First-principles data

[r2SCAN with HSE06 band edges] orthorhombic tritantalum pentanitride, Na atom occupying a Ta lattice site, Wyckoff position 4c, coordinated by 6 N at an average distance of 2.08 Å (remark: a charge may not be stable; a further charge may be stable): most positive stable charge state = 0.00 e, lowest value of q among the stable charge states = -4 e
[r2SCAN with HSE06 band edges] hexagonal germanium oxide, Ru atom occupying a Ge lattice site (remark: the carriers may be the host's own; a charge may not be stable): most positive stable charge state = 3 e
[DD-RSH-CAM] YAl3N4 (Cm, #8), Hf atom occupying an Al lattice site, chemically ordered alloy, 2a site, 4 N neighbors, mean bond length 1.95 Å (remark: a further charge may be stable; this method missed its lab check): most positive stable charge state = 1 e, lowest value of q among the stable charge states = 0.00 e
[r2SCAN+rVV10 with HSE06 band edges] zinc-blende indium(III) phosphide (F-43m, #216), Ti interstitial (remark: a lower state may be missing; a further charge may be stable): most positive stable charge state = 3 e, lowest value of q among the stable charge states = 0.00 e
[r2SCAN+rVV10 with HSE06 band edges] arsenic(III) selenide (C2/m, #12), F interstitial (remark: a lower state may be missing; this method missed its lab check): most positive stable charge state = 1 e, lowest value of q among the stable charge states = -1 e
[DD-RSH-CAM] 2H-tungsten(IV) selenide (P6_3/mmc, #194), Hf atom occupying a W lattice site (remark: a lower state may be missing): most positive stable charge state = 0.00 e
[DD-RSH-CAM] rutile (titania), H interstitial (remark: a further charge may be stable; not checked against measurements): most positive stable charge state = 1 e, lowest value of q among the stable charge states = 0.00 e
[DD-RSH-CAM] ordered Hf0.5Zr0.5O2 (P2_1, #4), Mg interstitial, alloy with an ordered atomic arrangement (remark: a further charge may be stable; a lower state may be missing; this method missed its lab check): most positive stable charge state = 2 e, lowest value of q among the stable charge states = 0.00 e
[r2SCAN with HSE06 band edges] ZrO2 (P42/nmc), interstitial Co (remark: a lower state may be missing; a further charge may be stable; the carriers may be the host's own; a charge may not be stable): most positive stable charge state = 7 e
[DD-RSH-CAM] rutile MgF2 (P42/mnm), interstitial H (remark: this method missed its lab check): most positive stable charge state = 1 e, lowest value of q among the stable charge states = -1 e
[r2SCAN with HSE06 band edges] wurtzite beryllia, F interstitial (remark: a lower state may be missing; a further charge may be stable): most positive stable charge state = 1 e, lowest value of q among the stable charge states = -1 e
[DD-RSH-CAM] diamond-cubic germanium, Ca substitutional (remark: a further charge may be stable; this method missed its lab check): most positive stable charge state = 0.00 e, lowest value of q among the stable charge states = -2 e